Computed values

PBE run on LuY (P-6m2, hexagonal) finished: calculated band gap = 0.0 eV
CHGNet 0.3.0 (machine-learned potential) run on Hf2WVO8 (Cmmm, orthorhombic) finished: volume = 12 Å³/atom